Relaxed structures from a DFT study of these cases:
- cleavage on the (10-10) plane of SiC (P63mc); wurtzite structure
- the (10-10) surface of SiC (P63mc); wurtzite structure, cut between atomic planes 1.77 Å apart, with Si and C outermost on both sides

They can include metastable forms, forms that only their symmetry keeps from distorting, and reference structures, such as a clean host or a free molecule. Many lattices were held, and may come from another functional. Learned potentials proposed many of the starting structures, and made any amorphous part.

A slab (14 C and 14 Si atoms), relaxed in r2SCAN with the first 8 atoms held:
28
Lattice="3.0743 0 0 0 5.0468 0 0 0 29.4" pbc="T T F"
C 1.537 0.624 12.462
Si 1.537 2.52 12.462
C 1.537 3.147 14.237
Si 1.537 5.044 14.237
C 0 0.624 15.124
Si 0 2.52 15.124
C 0 3.147 16.899
Si 0 5.044 16.899
C 0 3.219 6.341
Si 0 4.937 6.496
C 1.537 0.689 7.1
Si 1.537 2.578 7.065
C 1.537 3.144 8.916
Si 1.537 5.028 8.932
C 0 0.629 9.794
Si 0 2.532 9.793
C 0 3.145 11.579
Si 0 5.039 11.578
C 1.537 0.622 17.782
Si 1.537 2.516 17.784
Si 1.537 0.008 19.568
C 1.537 3.152 19.568
C 0 0.62 20.445
Si 0 2.505 20.429
Si 0 0.054 22.297
C 0 3.212 22.262
Si 1.537 2.414 22.866
C 1.537 0.695 23.02
